Calculated properties

At the DFT-PBEsol level, Sr2TaNO3 [Immm] (at 8 GPa) (remark: doubtful) shows an average electron effective mass of 0.22 m0. According to WC, zinc-blende BeS [F-43m] (+1.5% biaxial strain in the (111) plane) has a calculated electronic band gap of 2.87 eV. Measurements on unstrained BeS (F-43m) find a band gap of 5.5 eV.